compound, symmetry, case, functional, remark, result
monoclinic HfO₂, "P2₁/c, no. 14", "nearest-neighbor C_O–Nb_Hf pair, charge -1, on the O site with 4 Hf at 2.14 to 2.25 Å, atom: Nb with 1 C at 1.92 Å and 6 O at 2.03 to 2.28 Å, part of the defect", r²SCAN, -, ground-state partial charge on niobium from Bader analysis 2.48 e
added Nb atom in a-Cu₅₀Zr₅₀, -, "relaxed from the largest voids, mean over sites", r²SCAN, a learned potential made the glass, "Bader effective charge of Nb at the easiest hop's saddle, positive for electron loss -0.45 e; volume enclosed by the zero-flux surfaces around Nb at the lowest-barrier hop's saddle point 21.0 Å3; local magnetic moment of Nb at the transition state of the lowest-barrier jump 0 μ_B; nearest-neighbor distance of Nb at the saddle point of the lowest-barrier hop 2.46 angstrom"
Pt, "Fm-3m, no. 225", Pt-site Nb at the energy barrier top for 1/6[11-2] shear on (111), r²SCAN, -, niobium Bader net charge at the nearest site to the fault plane 1.78 e; nearest-neighbour distance of Nb at the site closest to the fault plane 2.735 angstrom; Bader charge of Nb far from the fault 1.78 e; d_NN(Nb) far from the fault 2.749 angstrom; relaxation volume far from the fault 1.5 Å3
titanium tantalum nitride TiTaN₂, "I4₁/amd, no. 141", "Nb_Ta, an ordered alloy", r²SCAN, -, Nb Bader charge 1.62 e; μ(Nb) 0 μ_B; Ω_rel 1.7 Å3; d_min(Nb-N) 2.21 angstrom
RuAl intermetallic, "Pm-3m, no. 221", "niobium diffusion via vacancies, on Al's site, paired with a vacancy of Al", r²SCAN, in the lowest pair an atom of Ru has filled the Al vacancy and left its own site empty, "Bader charge on Nb in the most stable configuration 1.32 e; m_Nb, lowest-energy state 0.01 μ_B; relaxation volume in the lowest-energy state 3.9 Å3; closest Nb-Ru contact in the lowest-energy structure 2.58 angstrom; closest Nb-Al contact in the lowest-energy structure 2.98 angstrom"
TiB2, P6/mmm, "Nb migration by the vacancy mechanism, on Ti's site, paired with a vacancy of Ti", r²SCAN, -, "Bader charge on Nb in the most stable configuration 1.47 e; m_Nb, lowest-energy state 0 μ_B; relaxation volume in the lowest-energy state 0.2 Å3; closest Nb-B contact in the lowest-energy structure 2.38 angstrom; closest Nb-Ti contact in the lowest-energy structure 3.01 angstrom"